{"compound": "N on O's site in amorphous InGaZnO4 (cooled at 270 K/ps)", "system": "at an O site originally bonded to Ga at 1.90 Å, Ga at 2.04 Å, In at 2.12 Å, In at 2.30 Å", "method": "HSE06 (relaxed in HSE06)", "remark": "a learned potential made the glass; not checked against measurements, and a related check on crystals missed; the RPA puts such levels lower in energy; one site in one model", "Ec − ε(+/−) [eV]": 0.61}